With RPBE, we obtain for Mn at the Σ13 (431)[-111] symmetric tilt grain boundary in fcc Cu (one solute atom per 0.98 nm²) (remark: the same calculation in r2SCAN missed its lab check) a min E_seg vs. substitutional solute in bulk Cu (E_seg < 0: segregation favored) of -0.27 eV.